Computed values

r²SCAN + spin-orbit coupling predicts that UKRbO₄ (I4mm, no. 107) has a VB split-off energy of 1.53 eV, a magnitude of the valence-band spin splitting of 0.00 meV, a valence-band spin-splitting coefficient α of 0.06 eV Å and a SOC-induced conduction-band spin splitting of 0.00 meV. r²SCAN+rVV10 gives K2Sn2S5 (C2/c) a Vzz(K) of -1.35 ×10²¹ V/m², an EFG asymmetry (K) of 0.70, a magnitude of the K quadrupole coupling constant of 1.97 MHz, a highest NQR transition frequency for K of 1.06 MHz, a Vzz(Sn) of -5.72 ×10²¹ V/m² and an EFG asymmetry (Sn) of 0.46. DFT-r2SCAN predicts that Ca₂BN₂F (Pnma, no. 62) has an occupation n_2p per B atom of 1.5, a boron 2p band centre (filled states only, valence band top at zero) of -3.12 eV, an occupation n_2p per N atom of 4.5, a nitrogen 2p band centre (filled states only, valence band top at zero) of -2.33 eV, an occupation n_2p per F atom of 5.8 and a fluorine 2p band centre (filled states only, valence band top at zero) of -5.25 eV. DFT-r2SCAN gives Au₄MgY (C2/m, no. 12) a Re εr at 633 nm wavelength of -7.0 and an ε2 at 633 nm of 22. DFT-r2SCAN predicts that AcCuZnP2 (P3m1) has an occupation n_6d per Ac atom of 2.2, an occupation n_5f per Ac atom of 0.5, an actinium 5f band centre (filled states only, valence band top at zero) of -3.52 eV, an occupation n_3d per Cu atom of 9.7, a copper 3d band centre (filled states only, valence band top at zero) of -2.77 eV and an occupation n_3d per Zn atom of 10. r²SCAN+rVV10 predicts that AcPmNa₂Se₄ (P2/m, no. 10) has a minimum Pm–Se interatomic distance of 2.96 Å, a minimum Na–Se interatomic distance of 3.02 Å and a minimum Ac–Se interatomic distance of 3.07 Å. DFT-HSE06 gives thallium calcium chloride (Cmcm, no. 63) a calculated band-gap energy of 5.04 eV. DFT-r2SCAN gives TiRaGe₃O₉ (P6̄c2, no. 188) a Vzz(Ge) of 7.67 ×10²¹ V/m², an EFG asymmetry (Ge) of 0.62, a magnitude of the Ge quadrupole coupling constant of 36.4 MHz and a highest NQR transition frequency for Ge of 5.87 MHz.